Simulation summary

formula	case	theory	remark	C 1s binding energy (referenced to the vacuum level of the adsorbate-free surface, calibrated to one measured line) [eV]
hydroxylated m-HfO2(001) at a bridging OH coverage of 7.6 nm⁻²	C atom (in C7H12HfNO; bonded to 3 H and N; one of 2 alike) of the adsorbed product of the step O-Hf(C5H5)(NMe2)2* + H2O → O-Hf(C5H5)(NMe2)(OH)* + HNMe2 (earlier: HfCp(NMe2)3 binds at O-H and loses NMe2 as HNMe2), areal coverage of 0.95 per square nanometer	r²SCAN ΔSCF on r²SCAN+rVV10 geometries	its lab check passed, but had no case like this; the product may have lower forms	290.37